formula, system, method, remark, ΔEf(min) + ΔEm(long-range) for charge state +1 [eV]
interstitial H in amorphous In-Ga-Zn oxide (In:Ga:Zn = 2:2:1), "168-atom sample no. 7, Fermi level at the conduction band minimum, against ½H2", DFT (r2SCAN), "a learned potential made the glass; the activation energy is too high, to judge by measurements", -0.08
interstitial H in amorphous In-Sn-Zn oxide (In:Sn:Zn = 1:1:1), "150-atom sample no. 3, Fermi level at the conduction band minimum, against ½H2", hybrid DFT (HSE06), "a learned potential made the glass; the activation energy is too high, to judge by measurements on In-Ga-Zn oxides", -0.19